Calculated properties

Calculations on SrZn2F6 [P-31m] with PBEsol yield a G_VRH of 25.75 GPa, an E_VRH of 69.10 GPa, a C11 of 113.1 GPa, a C12 of 63.85 GPa and a C13 of 56.99 GPa.